{"formula": "TaIrGe", "sg": "P-43m", "xc": "TASK", "near-Fermi-level density of states (DOS, window half-width ≈ 0.4 eV) [states/eV per atom]": 0.336}